First-principles data

- Fe8Si (No. 12): DFT (r2SCAN) average volume per atom 11.5 Å3/atom